rev-vdW-DF2 run on CH2CHOH/Ir(111) finished: nearest-neighbour C_ads–Ir_surf distance = 2.12 Å, nearest-neighbour O_ads–Ir_surf distance = 2.26 Å, d(C–H) in the adsorbate = 1.10 Å, length of the C–C bond in the adsorbed state = 1.49 Å, d(C–O) in the adsorbate = 1.47 Å, d(O–H) in the adsorbate = 0.99 Å
rev-vdW-DF2 run on adsorbed CHCNC on Al/Ir-terminated IrAl(110) finished: nearest-neighbour C_ads–Ir_surf distance = 1.90 Å, nearest-neighbour C_ads–Al_surf distance = 2.18 Å, longest C-N bond length in the adsorbate = 1.48 Å, length of the C–C bond in the adsorbed state = 1.38 Å, d(C–H) in the adsorbate = 1.10 Å